DFT results

Crystal, Space group, Method, Result
Al2B2AsBi3, C2, HSE, calculated smallest direct gap 0.516 eV; hole conductivity effective mass (directional harmonic mean) 0.078 m0
BaCaBeSb2, Cmc21, SevenNet-0 (machine-learned potential), lowest zone-centre optic mode frequency (negative when imaginary) 45.54 cm⁻¹